ZnS in #160, (0001) in-plane biaxial strain of +4.5%, no out-of-plane cell relaxation
functional: GGA-PBEsol
lowest zone-centre optic mode frequency (negative when imaginary): 57.89 1/cm

Rh3Ni in P-6m2
functional: PET-OMat-S (machine-learned potential)
remark: not the ground state
elastic tensor component C44: 59.10 GPa
ν_VRH: 0.329
isotropic aggregate VP: 5.454 km/s
transverse acoustic velocity vT in polycrystalline form: 2.754 km/s
Debye temperature derived from elastic moduli: 386.6 K

ordered Cd0.25Hg0.75Te in #121
functional: r²SCAN
lowest zone-centre optic mode frequency (negative when imaginary): 18.06 1/cm

Sr2CN2Cl2 in C2/m
functional: PET-OMAD-S (machine-learned potential)
enthalpy of formation: -1.7 eV per atom

LaZrBi in #129
functional: HSE
compression modulus: 73 GPa

ordered Hg0.375Zn0.625S in #156
functional: r²SCAN
computed direct band gap: 0.730 eV

Cd2ScBiO6 in #146
functional: LDA
remark: doubtful: it includes the strain energy of another functional's geometry
enthalpy of formation: -1.9 eV per atom

CaY2TiO6 in #146
functional: GGA-PBEsol
compression modulus: 137 GPa